DFT results

At the r2SCAN molecular dynamics level, a recoiling Si atom in hexagonal SiC (carborundum) in P6$_3$mc (4H polytype, PKA on one of the inequivalent sites with 4 C nearest neighbors, 192-atom supercell at 0 K, recoil along [1 -0.61 -0.39 0.7], 33° from the direction to a bonded neighbor, impact parameter 0.7 Å with the Si atom 3.0 Å ahead, single trajectory at a PKA energy of 81 eV) shows a final number of carbon vacancies (V_C) of 0.00, a final number of silicon vacancies (V_Si) of 0.00, a number of surviving interstitials, off-site atoms and antisites of 1, a N$_{repl}$ (same-species replacements) of 0.00 and a distance between the initial and final positions of the primary knock-on atom (PKA) of 0.0 Å.